Calculated properties

compound, case, functional, remark, EB(Co 2p3/2) − EB(substrate Co 2p3/2) [eV]
bare (0001)-oriented cobalt surface, "surface Co atom (bonded to 9 Co, and to 2 C of the adsorbate; 0.3 Å above the adsorbate-free surface's top heavy atom) beside intact adsorbed CoCp(CO)2, surface coverage 1.19 nm⁻²", PBEsol ΔSCF on r2SCAN+rVV10 geometries, "its lab check passed, but had no case like this; about the mean of a spin-split line", -0.15